DFT results

Formula; Space group; Method; Result
Cl6CsMnNi; No. 5; r²SCAN+U+rVV10; m_h* along a 7.8 m_e
Ca3H2Pb; No. 63; r2SCAN; "m_h* along a 0.19 m_e; effective hole mass parallel to b 1.8 m_e; hole mass parallel to the c-axis 2.1 m_e"
NaHF2; I4/mcm; r2SCAN; hole effective mass in the ab plane 2.9 m_e
Br8Li3Os; No. 21; r²SCAN+rVV10; "m_h* along a 0.87 m_e; hole mass parallel to the c-axis 6.6 m_e; effective hole mass parallel to b 42 m_e"
Br6CdMn2; No. 162; r²SCAN+U+rVV10; hole effective mass in the ab plane 2.4 m_e
Al2BaO8Ti2; No. 147; r2SCAN; "hole effective mass in the ab plane 11 m_e; hole mass parallel to the c-axis 2.3 m_e"
SrGe7P12; R-3; r2SCAN; "hole effective mass in the ab plane 0.62 m_e; hole mass parallel to the c-axis 0.59 m_e"
GaMnSe4Tl2; No. 82; r²SCAN+rVV10; "hole effective mass in the ab plane 1.6 m_e; hole mass parallel to the c-axis 4.1 m_e"
C10H9BrO5; No. 2; r²SCAN+rVV10; "hole effective mass at 12° from the a axis 5.3 m_e; effective hole mass 3° away from the [01−1] direction 6.5 m_e; effective hole mass 23° away from the [111] direction 14 m_e"
MnRb2Te2; No. 72; r²SCAN+rVV10; "hole mass parallel to the c-axis 2.6 m_e; m_h* along a 8.2 m_e"
Cr2O9P2Zn; No. 62; r²SCAN+U; effective hole mass parallel to b 3.0 m_e
O6Rb2Si2Zn; No. 20; r2SCAN; "effective hole mass parallel to b 4.3 m_e; hole mass parallel to the c-axis 6.2 m_e; m_h* along a 8.1 m_e"